Compound  Symmetry  Case  Functional  Remark  Result
hexagonal La2O3  P-3m1, No. 164  pair made of an oxygen interstitial and an oxygen interstitial (O_i–O_i), charge -1, spin 1/2, about C1 symmetry, nucleus: La with 7 O at 2.34 to 2.75 Å, 4.83 Å from the atom with the most spin  DD-PBE0 on HSE06 geometries  this charge is never the stable one  Voronoi spin population of the atom 0.006 electrons
the gas-phase ligand exchange CoCl2 + AlH(CH3)2 → CoHCl + Al(CH3)2Cl  -  -  ωB97X-D3(BJ)  -  length of the first reactant's cobalt–chlorine bond undergoing reaction 2.09 Å; Co–Cl Mayer bond order in the first reactant (reacting bond) 1.13; Hirshfeld charge q_Co in reactant 1 0.44 e; d(Al–H) of the reacting bond in the second reactant 1.59 Å; Mayer bond order (MBO) of the reactive Al–H bond in the second reactant 0.94; Hirshfeld atomic charge q(Al) in the second reactant 0.55 e
H-covered Rh(100) at a coverage of 7.0 H atoms/nm², starting from the clean surface  -  reaction H(g) → H(surface), lateral cell area of 1.15 nm²  RPBE//r2SCAN+rVV10  r2SCAN+rVV10 missed its lab check  average reaction energy from zero to this coverage -2.64 eV
H-terminated Si(100)-(2×1) with one H per dimer atom  -  reaction Si-H* + B(OiPr)3 → Si-B(OiPr)2* + iPrOH (ligand exchange on a hydrogen-ended surface), periodic cell with a 1.18 nm² cross section  transition-state theory on r2SCAN+rVV10  not checked against measurements  decadic logarithm of the unimolecular rate constant (s⁻¹) for reaction of the adsorbed complex at 100 °C -15.4; decadic logarithm of the unimolecular rate constant (s⁻¹) for reaction of the adsorbed complex at 200 °C -9.4; decadic logarithm of the unimolecular rate constant (s⁻¹) for reaction of the adsorbed complex at 300 °C -5.5; decadic logarithm of the unimolecular rate constant (s⁻¹) for reaction of the adsorbed complex at 400 °C -2.8
zincblende GaAs  -  pair made of substitutional tellurium on the arsenic site and substitutional beryllium on the gallium site (Te_As–Be_Ga), charge 0, atom: Be with 3 As at 2.26 Å and 1 Te at 2.51 Å, part of the defect  DFT (r2SCAN)  -  ground-state q_Bader(Be) 1.54 e
α-Al2O3  R-3c  Y on Al's site next to Zr on Al's site, charge -1, spin 1, about C1 symmetry  PBEsol on HSE06 geometries  -  spin population summed over all Al atoms 0.07 electrons; spin population summed over all O atoms 0.57 electrons; spin population summed over all Y atoms 0.34 electrons; spin population summed over all Zr atoms 1.02 electrons
4H-SiC  -  substitutional iron on the silicon site (Fe_Si), Si_h site, net magnetic moment 3 μB when the charge is +1 and 4 μB when it is 0  hybrid DFT (HSE06)  the spin is unsure; such barriers missed their lab check, and real ones can be far lower  Marcus barrier for hole capture in charge state 0 0.03 eV
beta-Ga2O3  -  pair made of substitutional lithium on the gallium site and substitutional calcium on the gallium site (Li_Ga–Ca_Ga), charge -2, spin 1/2, on the Ga site with 4 O at a mean 1.84 Å and the Ga site with 6 O at a mean 2.00 Å, about C1 symmetry, nucleus: O with 1 Ga at 1.93 Å, 1 Li at 1.95 Å and 1 Ca at 2.28 Å, with the most spin  PBEsol on HSE06 geometries  -  ¹⁷O Fermi contact term -23.1 MHz; axial component of the ¹⁷O hyperfine tensor, (A∥ − A_iso)/2 -102 MHz; ¹⁷O quadrupolar coupling constant CQ -11.5 MHz; Voronoi spin population of the atom 0.703 electrons
one He atom on free-standing monolayer 1H-MoS2 with a vacancy of one Mo and three of its S neighbours (cut from the upper face)  -  -  r2SCAN+rVV10  the defect has reconstructed, with an atom moved to another site  zero-point energy correction at the permeation transition state relative to the free gas 0.080 eV
O at the (221)[1-10] Σ9 STGB of fcc Ir  -  substitutional (Ir replaced), solute loading 1.13 atoms per nm²  PBEsol + Landauer transport  the same calculation in r2SCAN missed its lab check on pure metals' clean boundaries; may not be converged  segregation-induced change in GB specific resistance 0.051 fΩ m²; area-specific resistance 0.661 fΩ m²; average electron reflection coefficient 56.6 %; ballistic Landauer conductance per unit area 0.8569 ×10¹⁵ S/m²
zincblende CdTe  -  substitutional osmium on the cadmium site (Os_Cd), total magnetic moment 2 μB for q = 0 and 3 μB for q = -1  HISS  the spin is unsure; a lower electronic state was found; such values missed their lab check  vertical emission energy for recombination of a conduction band electron with the defect in charge state 0 0.17 eV; vertical optical transition energy for electron ionization at q = -1 0.63 eV; vertical optical emission energy, defect to valence band, charge -1 before capture 1.22 eV; vertical hole photoionization energy of the defect in charge state 0 1.68 eV
V_O + S near the interface of a-Al2O3 on a-InGaZnO4  -  distance from interface 1 into the amorphous Al2O3: 5.1 Å  DFT (r2SCAN)  one site in one model; a metastable level in HSE06; the glass itself may hold the carrier; the passivant doesn't stay bonded at the defect; the defect moves or rebonds away from this site; an unsure charge correction; the same calculation in HSE06 missed its lab check  (+6/+5) charge transition level above the a-InGaZnO4 VBM 1.24 eV
otherwise clean InP(110)  -  reaction AsH3(g) + Cl* → AsH2* + HCl(g) (exchange with a surface group; the molecule's H atom bonds to the surface group's Cl atom, and the rest of the molecule stays on the surface) at a surface In atom, a neighbouring P bears H, 1.47 nm² cell  RPBE//r2SCAN+rVV10  not checked against measurements; the barrier may be largely the molecule's release from another site; the saddle may be that of another motion  activation energy from the adsorbed state 0.98 eV; ETS relative to separated reactants 0.76 eV; energy barrier of the reverse surface reaction, from adsorbed products 0.00 eV; overall energy barrier including desorption (largest rise from any state to a later one) 1.01 eV
the gas-phase dissociation MgCl(NEtMe)⁻ → MgCl + NEtMe⁻  -  -  ωB97M-V//ωB97X-D3(BJ)  not checked against measurements  ΔE of dissociation at 0 K 2.94 eV
VSi2  P6_222, No. 180  helium diffusing interstitially, at the highest-energy saddle point for 3D diffusion, He coordinated by 1 V and 2 Si  DFT (r2SCAN)  -  He Bader charge -0.20 e; QTAIM atomic basin volume of He 3.7 Å3
SiHCl3 adsorbed on the Si-terminated (111) face of C54-type TiSi2 after preadsorption of 10.3 Cl atoms per nm²  -  simulation cell of 1.36 nm² in the surface plane  rev-vdW-DF2  this method missed its lab check on clean surfaces; the surface itself rearranges; the layer rearranges into a lower form than its reference; the layer has a lower arrangement that the search missed; may include a further rebuilding of the surface  adsorption energy ΔE_ads (exothermic negative) -0.40 eV
amorphous InGaO_x (In/Ga = 1/2)  -  O atom (neighbours Ga at 1.89 Å (which has 6 O), In at 2.06 Å (5 O), In at 2.11 Å (5 O)), pristine, quenched model 3, 1 eV broadening, energies calibrated against the measured ZnO peak  LAK with a full core hole on r2SCAN geometries  such values missed their lab check; a learned potential made the glass  E_onset (O K-edge, σ = 0.25 Mb) 531.74 eV; center of gravity of the O K-edge absorption from 528 to 548 eV 538.75 eV; position of the 1st of 3 absorption peaks at the O K edge 533.4 eV; photon energy of O K-edge absorption peak 2 of 3 537.3 eV; photon energy at the 3rd of 3 O K-edge absorption maxima 539.7 eV
amorphous In-Ga-Zn oxide (In:Ga:Zn = 1:4:1)  -  Ga atom (bonded to 4 O; 3.06 Å from the defect) at an O vacancy (charge 0; the missing O was bonded to 3 Ga; nearest metals Ga at 2.2 Å, Ga at 2.3 Å, Ga at 2.3 Å, Zn at 2.8 Å and Ga at 3.1 Å)  DFT (r2SCAN)  not checked against measurements; a learned potential made the glass; includes a lasting rearrangement of the glass; with the core hole its sign may differ  initial-state Ga 1s core-level binding energy shift relative to the Ga average in the defect-free film 0.16 eV; initial-state gallium 1s core-electron binding energy minus that of the same atom without the defect -0.19 eV
bare AlN(10-10)  -  C atom (in C12H10Co2O6; bonded to O and Co, and to N of the surface; one of 2 alike) of reacted dicobalt hexacarbonyl tert-butylacetylene (rearranged), coverage 0.59 per nm²  r2SCAN on r2SCAN+rVV10 geometries  other products may be lower  ground-state partial charge on C from Bader analysis 1.12 e; initial-state C 1s CLS range over like atoms (max − min) 0.34 eV
bare monoclinic WO3(001)  -  ordered monolayer of the phosphonic acid C6H2F5O3P (R-PO(OH)2 → RPO3H* + H*, R = pentafluorophenyl, H* on a surface anion), 3.69 molecules per nm², 2 per cell  rev-vdW-DF2  this kind of calculation missed its lab check; such tilts were far too large; protons moved, so the layer isn't quite the equation's product  average chain tilt angle with respect to the surface normal 27 deg
NbP  I4_1md, No. 109  NbAs prototype, [001] tensile loading, all other stresses zero  RPBE  -  true tensile stress at 1% strain 1.96 GPa; true tensile stress at 2.5% strain 4.70 GPa; true tensile stress at 5% strain 8.93 GPa; true tensile stress at 7.5% strain 12.6 GPa; true tensile stress at 10% strain 16.0 GPa; true tensile stress at 12.5% strain 19.1 GPa
CH3N(CH3)CH2CHNCH3* → CH3N(CH3)CH2CHNCH2* + H* on the Al-terminated NiAl(100) surface  -  -  optB88-vdW//rev-vdW-DF2  the same calculation in rev-vdW-DF2 missed its lab check  activation energy (Ea) relative to the adsorbed reactant state 0.68 eV; ETS − E(gas-phase reactant) -2.88 eV
α-cristobalite SiO2(101) with 4.9 Si-CH3 per nm²  -  C atom (in CHF2; bonded to H and 2 F, and to C of the surface) of reacted CF2 (turned into CHF2 (with H from the slab, on C)), coverage 0.61 per nm²  PBEsol ΔSCF on r2SCAN+rVV10 geometries  not checked against measurements; other products may be lower  C 1s binding energy shift relative to C bonded to 2 F in gas-phase CF2 -3.68 eV
hydrolysis of the Al-O bond of Al(OH)2(H2O)-OSi(OH)3 under acidic conditions with H3O⁺ in aqueous solution (cluster model of a silicate of Al)  -  3 extra explicit H2O, [etchant] = 1 M, hydrolysis pathway  PBE0-D3(BJ)/SMD//B3LYP-D4  this method missed its lab check; includes the metal's uptake of water; the metal may hold too few waters; forms with a further bridge, which can be much lower, were left out  Gibbs free energy of association of the separated reactants into the reactant complex at 25 °C -15.1 kJ/mol; Gibbs free energy change from the separated reactants to the product complex at 25 °C 8.4 kJ/mol